Computed values

formula & system & theory & remark & result \\
\hline
decomposition of adsorbed SiH2N(C(CH3)(NCH3))(CH3) to adsorbed N,N'-dimethylacetamidinate and adsorbed SiH2 over the Co/Si-terminated (100) surface of CoSi & Me-amd: N,N'-dimethylacetamidinate & harmonic transition-state theory on r²SCAN+rVV10//rev-vdW-DF2 & the same calculation in rev-vdW-DF2 missed its lab check on barriers; the slab's lower magnetic state isn't used & 200 °C forward rate constant, log10(k/s⁻¹) 13.0; 300 °C forward rate constant, log10(k/s⁻¹) 13.0; 400 °C forward rate constant, log10(k/s⁻¹) 13.0; 300 °C reverse rate constant per site at unit coverages, log10(k/s⁻¹) 9.1 \\
Hf on W's site beside a vacancy of S in free-standing monolayer 2H-WS2 & - & r²SCAN+rVV10 & a lower bound, as the guest's own compounds aren't counted; not checked against measurements & formation enthalpy of the neutral defect, ΔHf(q = 0), W-rich, Hf chemical potential set by hcp Hf 1.10 eV; formation enthalpy of the neutral defect, ΔHf(q = 0), S-rich, Hf chemical potential set by hcp Hf -0.17 eV \\